Calculated properties

the reaction SiH3CH3* → CH3* + SiH3* on Si-terminated NbSi2(10-12) precovered with 3.9 N(CH3)2 per nm², 1.53 nm² cell; RPBE//rev-vdW-DF2 (remark: not checked against measurements; an adsorbed state may be short-lived); reaction energy with each species adsorbed separately 0.90 eV
(101)-oriented α-cristobalite SiO2 with a single-silanol surface concentration of 4.9 × 10¹⁴ cm⁻², C atom (in C5H12CuNO; bonded to 3 H and N; 1.3 Å above the adsorbate-free surface's top heavy atom) of the adsorbed product of the step O-H* + Cu(dmap)2 → O-Cu(dmap)* + Hdmap (dmap = 1-dimethylamino-2-propoxo), areal coverage of 0.61 per square nanometer; PBEsol ΔSCF on r2SCAN+rVV10 geometries (remark: not checked against measurements; the product may have lower forms); ΔBE(C 1s) vs. gas-phase CH4 (reference C bonded to 4 H) 0.86 eV